{"compound": "otherwise bare Si(001)-(2×1)", "system": "reaction SiH2* → SiH* + H* (decomposition of an adsorbed fragment; the group's H moves to a surface Si atom that is two bonds from its site) bridging the two atoms of one dimer (Si and Si), 2.36 nm² cell", "method": "RPBE//r²SCAN+rVV10", "remark": "r2SCAN+rVV10 missed its lab check on barriers; the path was followed in a higher electronic state", "activation barrier [eV]": 1.05, "reverse barrier [eV]": 0.85}
{"compound": "α-quartz SiO2(0001) with a geminal silanol density of 9.7 × 10^14 OH/cm²", "system": "etch step (*O)2Si(OH)2 + HF(g) + HF(g) → (*O)2SiF(OH) + HF(g) + H2O(g) (HF replacing OH, with a second HF as the proton's relay), 1.44 nm² cell", "method": "HSE06-D3(BJ)//r²SCAN+rVV10", "remark": "r2SCAN+rVV10 missed its lab check on barriers", "activation barrier (from the adsorbed state) [eV]": 0.77, "transition-state energy (relative to the separated reactants) [eV]": -0.12, "reverse barrier (from the adsorbed products) [eV]": 1.09, "overall barrier (largest rise from any state to a later one, desorption included) [eV]": 1.14}